Simulation summary

Compound	Case	Method	Remark	Reaction energy for chemisorption from the gas, with reaction at the surface (negative = exothermic) [eV]
adsorbed O atom on GaN(10-10) with every outermost Ga capped by one NH2 and every outermost N by one H	coverage 1.01 per nm², reacted: NOH2 (with NH2 from the surface, on Ga)	r2SCAN+rVV10	not checked against measurements; other products may be lower	-3.29